## hydroxylated monoclinic ZrO2(-111), with 2.3 terminal OH, 2.3 bridging OH and 2.3 H2O per nm², etch step *Zr + *OH + HF(g) → *Zr-F + H2O(g) (HF turning OH into H2O), 1.33 nm² cell
r2SCAN+rVV10 results
length of the new zirconium–fluorine bond in the reaction product: 2.03 Å